* tetragonal FeNi₃Al₄ [P4/mmm]: DFT-HSE06 lowest optical phonon at the zone centre (negative if imaginary) 126.0 cm⁻¹
* white tin (Sn), +1.5% uniaxial strain along [100]: DFT-r2SCAN lowest optical phonon at the zone centre (negative if imaginary) 46.49 cm⁻¹
* rhombohedral RaGa₂Br₆ [R3]: HSE06+D3(BJ) lowest optical phonon at the zone centre (negative if imaginary) 25.83 cm⁻¹
* ZrNi2Sn [P63/mmc]: MACE-MPA-0 (machine-learned potential) lowest optical phonon at the zone centre (negative if imaginary) 94.25 cm⁻¹